{"formula": "sodium digermanate", "sg": "P21/c, no. 14", "xc": "HSE06 hybrid DFT", "calculated energy gap [eV]": 4.94}
{"formula": "V3Ni9Cu3Zn", "sg": "P21/m, no. 11", "xc": "r2SCAN meta-GGA", "shear modulus [GPa]": 87, "elastic modulus (E) [GPa]": 229}